compound; symmetry; functional; result
Ba2La3Cu2CmO10; Amm2; r2SCAN+U; "Ba 5p orbital occupancy per atom 5.9; Ba 5p-band center vs. VBM (occupied states) -11.77 eV; La 5d orbital occupancy per atom 1.2; La 5d-band center vs. VBM (occupied states) -2.83 eV; La 4f orbital occupancy per atom 0.2; La 4f-band center vs. VBM (occupied states) -1.94 eV"
Na3GaCr2S6; C2/m, monoclinic; r2SCAN; "Ga 4s orbital occupancy per atom 1.0; Ga 4s-band center vs. VBM (occupied states) -6.88 eV; Ga 4p orbital occupancy per atom 1.7; Cr 3d orbital occupancy per atom 4.6; Cr 3d-band center vs. VBM (occupied states) -1.72 eV; S 3p orbital occupancy per atom 4.9"
rhombohedral CrCl3; -; r2SCAN+U+rVV10; "Cr 3d orbital occupancy per atom 4.5; Cr 3d-band center vs. VBM (occupied states) -2.22 eV; Cl 3p orbital occupancy per atom 5.4; Cl 3p-band center vs. VBM (occupied states) -2.27 eV"
Mn5Ge; Cmmm, orthorhombic; r2SCAN; "Mn 3d orbital occupancy per atom 5.7; occupied Mn 3d band centre relative to E_F -2.93 eV; Ge 4s orbital occupancy per atom 1.5; occupied Ge 4s band centre relative to E_F -9.52 eV; Ge 4p orbital occupancy per atom 3.5; occupied Ge 4p band centre relative to E_F -3.95 eV"
Rb5Pu2F12; C2/m; r2SCAN+U; "F 2p orbital occupancy per atom 5.6; occupied F 2p band centre relative to E_F -4.88 eV"
Ba2Sm2Fe4O11; Cmmm; r2SCAN+U; "O 2p orbital occupancy per atom 5.2; O 2p-band center vs. VBM (occupied states) -2.63 eV"
BaCuIrO5; C2/c, monoclinic; r2SCAN+U; "Ba 5p orbital occupancy per atom 5.9; Ba 5p-band center vs. VBM (occupied states) -10.92 eV; Cu 3d orbital occupancy per atom 9.2; Cu 3d-band center vs. VBM (occupied states) -3.95 eV; Ir 5d orbital occupancy per atom 6.1; Ir 5d-band center vs. VBM (occupied states) -5.18 eV"
GdTiSbO6; P312; r2SCAN; "Sb 5s orbital occupancy per atom 0.7; Sb 5s-band center vs. VBM (occupied states) -7.23 eV; Sb 5p orbital occupancy per atom 1.0; Sb 5p-band center vs. VBM (occupied states) -4.22 eV; O 2p orbital occupancy per atom 5.0; O 2p-band center vs. VBM (occupied states) -1.91 eV"
CaIr2GaP; P4/nmm; r2SCAN; "Ir 5d orbital occupancy per atom 8.1; occupied Ir 5d band centre relative to E_F -3.40 eV; Ga 4s orbital occupancy per atom 1.2; occupied Ga 4s band centre relative to E_F -7.16 eV; Ga 4p orbital occupancy per atom 2.2; occupied Ga 4p band centre relative to E_F -4.00 eV"
LaPd2Sn2; C2/m, monoclinic; r2SCAN; "La 5d orbital occupancy per atom 2.0; occupied La 5d band centre relative to E_F -2.11 eV; La 4f orbital occupancy per atom 0.1; occupied La 4f band centre relative to E_F -1.78 eV; Pd 4d orbital occupancy per atom 9.3; occupied Pd 4d band centre relative to E_F -3.21 eV"
Zr4Fe2In5; P2/m, monoclinic; r2SCAN; "Zr 4d orbital occupancy per atom 3.1; occupied Zr 4d band centre relative to E_F -1.95 eV; Fe 3d orbital occupancy per atom 6.8; occupied Fe 3d band centre relative to E_F -1.98 eV; In 5s orbital occupancy per atom 1.1; occupied In 5s band centre relative to E_F -5.86 eV"
Ca2Pd4AgGa3; P-4m2, tetragonal; r2SCAN; "Ga 4p orbital occupancy per atom 2.3; occupied Ga 4p band centre relative to E_F -2.88 eV"